First-principles data

At the ωB97M-V without VV10//ωB97X-D3(BJ) level, gaseous Li(dmae) (name: (2-dimethylaminoethoxo)lithium) (remark: not checked against measurements) shows a mean static electronic polarisability of 10.9 Å3.
At the ωB97M-V without VV10//ωB97X-D3(BJ) level, gaseous Ga(O)H (name: hydridooxogallium) (remark: not checked against measurements) shows a mean static electronic polarisability of 4.77 Å3.
At the ωB97M-V without VV10//ωB97X-D3(BJ) level, gaseous MoCl3Br (name: bromotrichloromolybdenum) (remark: not checked against measurements) shows a mean static electronic polarisability of 16.5 Å3.
At the ωB97M-V without VV10//ωB97X-D3(BJ) level, gaseous GaMe2(OPh) (name: dimethyl(phenoxo)gallium) (remark: not checked against measurements) shows a mean static electronic polarisability of 18.9 Å3.
According to ωB97M-V without VV10//ωB97X-D3(BJ), gaseous GeMe(OH)2 (name: dihydroxo(methyl)germanium) (remark: not checked against measurements) has a mean static electronic polarisability of 8.40 Å3.
According to ωB97M-V without VV10//ωB97X-D3(BJ), gaseous SnCl2(AsH3) (name: (arsine)dichlorotin) (remark: not checked against measurements) has a mean static electronic polarisability of 16.1 Å3.
At the ωB97M-V without VV10//ωB97X-D3(BJ) level, gaseous AlBr3(py) (name: tribromo(pyridine)aluminium) (remark: not checked against measurements) shows a mean static electronic polarisability of 22.3 Å3.
According to ωB97M-V without VV10//ωB97X-D3(BJ), gaseous NiCl (name: nickel monochloride) (remark: not checked against measurements; an electronic state is unsure) has a mean static electronic polarisability of 6.28 Å3.
At the ωB97M-V without VV10//ωB97X-D3(BJ) level, gaseous Sb(iPr)Cl2 (name: dichloro(isopropyl)antimony) (remark: not checked against measurements) shows a mean static electronic polarisability of 16.0 Å3.
At the ωB97M-V without VV10//ωB97X-D3(BJ) level, gaseous HfCpBr3 (name: tribromo(cyclopentadienyl)hafnium) (remark: not checked against measurements) shows a mean static electronic polarisability of 22.6 Å3.
At the ωB97M-V without VV10//ωB97X-D3(BJ) level, gaseous MgMe(OH) (name: hydroxo(methyl)magnesium) (remark: not checked against measurements) shows a mean static electronic polarisability of 6.42 Å3.
According to ωB97M-V without VV10//ωB97X-D3(BJ), gaseous GaH2(OEt) (name: ethoxodihydridogallium) (remark: not checked against measurements) has a mean static electronic polarisability of 8.93 Å3.
According to ωB97M-V without VV10//ωB97X-D3(BJ), gaseous SeF6 (name: selenium hexafluoride) (remark: not checked against measurements) has a mean static electronic polarisability of 5.31 Å3.
At the ωB97M-V without VV10//ωB97X-D3(BJ) level, gaseous YOF (name: fluorooxoyttrium) (remark: not checked against measurements) shows a mean static electronic polarisability of 5.25 Å3.
At the ωB97M-V without VV10//ωB97X-D3(BJ) level, gaseous MoCl5(OH) (name: pentachloro(hydroxo)molybdenum) (remark: not checked against measurements) shows a mean static electronic polarisability of 20.4 Å3.
At the ωB97M-V without VV10//ωB97X-D3(BJ) level, gaseous MgH2 (name: magnesium dihydride) (remark: not checked against measurements) shows a mean static electronic polarisability of 5.13 Å3.